{"formula": "initially bare InP(110), after adsorbing 2.7 N per nm²", "case": "1.47 nm² cell", "xc": "r2SCAN+rVV10", "remark": "a rebuilt layer, which a real surface needn't reach; from a provisional projection", "initial mean ICOHP of intact In–P backbonds, surface In later bonded to 1 added N [eV]": -4.46, "average In-P back-bond ICOHP after surface modification (unbroken bonds, surface In with 1 added N) [eV]": -4.66}